r2SCAN molecular dynamics gives the recoil ejection of Hf from the surface of initially bare monoclinic HfO2(-111), then modified (O replaced by 2 Cl: 3.1 per nm²) (kick along the outward normal to the Hf atom, which has 4 Hf-O and 2 Hf-Cl bonds to the surface and lies 2.33 Å below the highest atom, 1.31 nm² cell at 0 K) (remark: not checked against measurements) an outward kinetic energy left to the HfCl2O once it has escaped (estimated after a recoil of 23.12 eV) of 0.12 eV, an outward kinetic energy left to the HfCl2O once it has escaped (estimated after a recoil of 24.39 eV) of 0.71 eV and an outward kinetic energy left to the HfCl2O once it has escaped (estimated after a recoil of 32.89 eV) of 9.52 eV.